Simulation summary

Y8CSe3S4 in #166 | r2SCAN | permittivity at 633 nm (ε1): -2.7 | permittivity at 633 nm (ε2): 4.2